When Mn$_{2}$FeO$_{3}$ [#119] (temperature: 300) is calculated with self-consistent phonons (a learned potential corrected by r²SCAN+U, on DFT's structure as the potential relaxed it when warm), the lowest static phonon frequency in the supercell at 300 K (SCPH, potential corrected to r2SCAN+U) is 49 cm^-1, the static ω of the softest unit-cell-doubling mode (SCPH, T = 300 K, ML potential corrected to r2SCAN+U) is 74 cm^-1, the static SCPH frequency of the lowest zone-centre optic mode at 300 K using an r2SCAN+U-corrected machine-learned potential is 129 cm^-1, the lowest optical phonon frequency at Γ in the static limit, provided the mode is polar (SCPH, 300 K, r2SCAN+U-corrected MLIP) is 129 cm^-1, the σ (anharmonicity, 300 K, SCPH, r²SCAN+U-corrected potential) is 0.35 and the phonon free energy at 300 K by SCPH using a machine-learned potential corrected to r2SCAN+U is 22.8 meV atom⁻¹.